[r²SCAN+rVV10] a 3-atom Nb cluster on TiN(111), with a full layer of O in the places of the next N (remark: an idealized termination; this method missed its lab check; reactions weren't searched for, so a lower one may exist): energy difference E(surface bonds broken) − E(lowest intact form) = -1.54 eV